DFT results

[HSE06-D3(BJ)//r²SCAN+rVV10] amorphous Si2N2O with 1.7 NH2, 3.4 OH and 3.4 NH per nm², etch step (*NH)(*O)SiF2 + HF(g) + NH3(g) → (*NH)SiF3 + *OH + NH3(g) (HF breaking the Si-O back bond, with NH3 as the proton's relay; once the site has reacted with 1 HF), at the Si that starts bonded to F at 1.58, F at 1.60, O at 1.62 and N at 1.68 Å, whose 1.62 Å bond breaks, 1.18 nm² cell (remark: not checked against measurements; its edge-sharing tetrahedra may be unusually reactive; one patch of a glass that a learned potential made; one site of one small amorphous model; the surface is metastable, as it has a lower form): reaction energy (from the separated reactants to the separated products) = -0.40 eV, reaction energy (from the separated reactants to the adsorbed products, before desorption) = -0.62 eV
[LC-ωPBE-D3(BJ)/SMD//B3LYP-D4] aqueous-phase oxidation by H₂O₂ of the Si-H bond in silicon modeled as a Si(SiH₃)₃-H cluster, 4 additional explicit water molecules, 1 M etchant, stepwise oxidation (remark: this method missed its lab check): Gibbs energy of the reactant complex relative to the separated reactants (25 °C) = 28.6 kJ/mol, Gibbs energy of the first transition state relative to the separated reactants (Si-O forms and H transfer, 25 °C) = 118.5 kJ/mol, Gibbs energy of the intermediate relative to the separated reactants (adduct, 25 °C) = 112.2 kJ/mol, Gibbs energy of the second transition state relative to the separated reactants (H-O forms, Si-H breaks and O-O breaks, 25 °C) = 165.7 kJ/mol, Gibbs energy of the product complex relative to the separated reactants (25 °C) = -379.0 kJ/mol